Simulation summary

Compound  Symmetry  Case  Theory  Remark  Result
Cu  -  -  PBEsol  -  density of states within about 0.2 eV of the Fermi energy 0.299 states/eV per atom; avg. Fermi velocity v<sub>F</sub> 10.85 10⁵ m/s
NbTa<sub>5</sub>IrPt  Pmm2  (100) in-plane biaxial strain of +2%  r2SCAN  -  density of states within about 0.2 eV of the Fermi energy 0.713 states/eV per atom; E<sub>strained</sub> − E<sub>unstrained</sub> 21.44 meV/atom; average in-plane stress (tensile positive) 9.762 GPa
CuPbO<sub>2</sub>  P4mm  external pressure of 3 GPa  PBE  doubtful  density of states within about 0.2 eV of the Fermi energy 0.305 states/eV per atom
Ga<sub>3</sub>NPAs  Cm  (001) in-plane biaxial strain of +1%  PBEsol  -  density of states within about 0.2 eV of the Fermi energy 0.014 states/eV per atom; E<sub>strained</sub> − E<sub>unstrained</sub> 1.838 meV/atom; average in-plane stress (tensile positive) 1.700 GPa
Nb<sub>3</sub>Au  Pm-3n  -  r²SCAN+rVV10  doubtful: the average over energy may be far from the value at the Fermi level itself, and can even change the other way  density of states within about 0.2 eV of the Fermi energy 1.404 states/eV per atom
MnNiP  P-62m  -  LDA  doubtful  density of states within about 0.2 eV of the Fermi energy 0.695 states/eV per atom
AgCdN  P-6m2  -  LDA  -  density of states within about 0.2 eV of the Fermi energy 0.077 states/eV per atom; Hill shear modulus 20.90 GPa; Young's modulus (Voigt–Reuss–Hill average) 58.85 GPa; C<sub>11</sub> 124.7 GPa; C<sub>12</sub> 109.5 GPa; C<sub>13</sub> 55.05 GPa
Y  P63/mmc  at 6 GPa  SCAN  -  density of states within about 0.2 eV of the Fermi energy 1.762 states/eV per atom
AuAg<sub>3</sub>  P-6m2  -  WC  -  density of states within about 0.2 eV of the Fermi energy 0.272 states/eV per atom; avg. Fermi velocity v<sub>F</sub> 13.19 10⁵ m/s
MnFe<sub>3</sub>  P4/mmm  -  LDA  -  density of states within about 0.2 eV of the Fermi energy 1.254 states/eV per atom; avg. Fermi velocity v<sub>F</sub> 2.363 10⁵ m/s; spin polarization P close to the Fermi level 47.81 %; maximum spin magnetic moment on a single atom 2.086 μB
YSn2Pb  P4/mmm  -  PBE  -  density of states within about 0.2 eV of the Fermi energy 0.524 states/eV per atom
Ta<sub>2</sub>N  I4<sub>1</sub>/amd  -  LDA  -  density of states within about 0.2 eV of the Fermi energy 0.395 states/eV per atom
LaCuZn  Imm2  -  PBE+D3(BJ)  -  density of states within about 0.2 eV of the Fermi energy 0.739 states/eV per atom; Hill shear modulus 17.28 GPa; Young's modulus (Voigt–Reuss–Hill average) 47.69 GPa; Hill-averaged Poisson ratio 0.380; longitudinal wave velocity of the polycrystalline aggregate 3.515 km s⁻¹; isotropic aggregate V<sub>S</sub> 1.547 km s⁻¹
LiRhAl<sub>2</sub>  Fm-3m  -  WC  -  density of states within about 0.2 eV of the Fermi energy 0.374 states/eV per atom; avg. Fermi velocity v<sub>F</sub> 8.130 10⁵ m/s
NdZnSbO  P4/nmm  (001) in-plane biaxial strain of +1.5%  LDA  -  density of states within about 0.2 eV of the Fermi energy 2.618 states/eV per atom; spin polarization P close to the Fermi level 96.12 %; maximum spin magnetic moment on a single atom 2.955 μB; E<sub>strained</sub> − E<sub>unstrained</sub> 3.158 meV/atom; average in-plane stress (tensile positive) 1.913 GPa
NbP  P6<sub>3</sub>/mmc  -  PBEsol  -  density of states within about 0.2 eV of the Fermi energy 0.662 states/eV per atom; avg. Fermi velocity v<sub>F</sub> 3.564 10⁵ m/s
PdNiGe  P6<sub>3</sub>/mmc  -  PBE  -  density of states within about 0.2 eV of the Fermi energy 0.598 states/eV per atom
C15 ZrZn2  Fd-3m  -  MS2  -  density of states within about 0.2 eV of the Fermi energy 1.260 states/eV per atom
Sr<sub>2</sub>Ti<sub>2</sub>Sb<sub>2</sub>OF<sub>2</sub>  I4/mmm  -  WC  -  density of states within about 0.2 eV of the Fermi energy 0.397 states/eV per atom
epsilon-TaN  P-62m  -  PBE  -  density of states within about 0.2 eV of the Fermi energy 0.098 states/eV per atom
cubic perovskite BaNbO<sub>3</sub>  -  -  PBEsol  -  density of states within about 0.2 eV of the Fermi energy 0.253 states/eV per atom
Ta<sub>2</sub>Nb<sub>2</sub>CN<sub>3</sub>  Cm  [100] axis strained by +3%, remaining dimensions unchanged  r2SCAN  -  density of states within about 0.2 eV of the Fermi energy 0.312 states/eV per atom; E<sub>strained</sub> − E<sub>unstrained</sub> 12.98 meV/atom; applied uniaxial stress (σ > 0 for tension) 12.46 GPa
MnFePd<sub>3</sub>Ni<sub>3</sub>  P4mm  -1.5% (001) biaxial strain, out-of-plane dimension fixed  r²SCAN+rVV10  -  density of states within about 0.2 eV of the Fermi energy 0.496 states/eV per atom; spin polarization P close to the Fermi level -42.64 %; maximum spin magnetic moment on a single atom 3.906 μB
AuIn  R-3m  -  PBEsol  -  density of states within about 0.2 eV of the Fermi energy 0.357 states/eV per atom
Pm  Fm-3m  -  r2SCAN  -  density of states within about 0.2 eV of the Fermi energy 1.323 states/eV per atom; avg. Fermi velocity v<sub>F</sub> 4.536 10⁵ m/s; Hill shear modulus 18.16 GPa; Young's modulus (Voigt–Reuss–Hill average) 46.41 GPa; C<sub>11</sub> 47.84 GPa; C<sub>12</sub> 28.32 GPa
Pb2HfRuO6  I4/m  +2.4% biaxial strain in the (110) plane, other dimensions held  PBE  -  density of states within about 0.2 eV of the Fermi energy 0.297 states/eV per atom; spin polarization P close to the Fermi level -98.20 %; maximum spin magnetic moment on a single atom 1.425 μB
C15 ZrMo<sub>2</sub>  Fd-3m  -  optB86b-vdW  -  density of states within about 0.2 eV of the Fermi energy 0.562 states/eV per atom
In<sub>5</sub>PSb<sub>4</sub>  R3m  -  PBEsol  doubtful  density of states within about 0.2 eV of the Fermi energy 0.050 states/eV per atom
Hf2Zr2C3N  R-3m  +2.4% biaxial strain in the (0001) plane  LDA  -  density of states within about 0.2 eV of the Fermi energy 0.161 states/eV per atom
Ni2AgSn  Fm-3m  -  PBEsol  -  density of states within about 0.2 eV of the Fermi energy 0.591 states/eV per atom; avg. Fermi velocity v<sub>F</sub> 5.955 10⁵ m/s
Si<sub>3</sub>Ge<sub>2</sub>Sn  P3m1  (10-10) in-plane biaxial strain of -2.4%  PBEsol  -  density of states within about 0.2 eV of the Fermi energy 0.111 states/eV per atom; E<sub>strained</sub> − E<sub>unstrained</sub> 12.41 meV/atom; average in-plane stress (tensile positive) -3.658 GPa
NiFe  P-6m2  [1-100] axis strained by -2.4%, remaining dimensions unchanged  PBEsol  doubtful  density of states within about 0.2 eV of the Fermi energy 0.904 states/eV per atom